Simulation summary

crystal & space group & method & result \\
\hline
Sr2WMoO6 & P21/c & r2SCAN+U shifted to the HSE06 gap & calculated E$_{onset}$ − E$_g$ 0.86 eV; energy at which direct absorption first reaches 10 per micrometre 2.42 eV; direct-transition absorption coefficient α(589 nm) 1.1 per μm; ideal solar cell efficiency for a 0.5 μm thick absorber with direct absorption only 14.0 % \\
Al$_2$ZnTe$_3$Se & P1, No. 1 & HSE06 & calculated smallest direct gap 2.54 eV; calculated band gap including spin-orbit coupling 2.23 eV; calculated direct gap E$_g$,dir with spin-orbit coupling included 2.32 eV \\
Sc6C2AsS3 & C2/m & r2SCAN & real permittivity ε′ at 633 nm 13; optical dielectric constant (imaginary part, 633 nm) 7.2 \\
C$_{10}$H$_{26}$Cu$_3$N$_4$O$_{20}$ & P-1, No. 2 & r2SCAN+U+rVV10 & net magnetization 0.02 μ_B/atom \\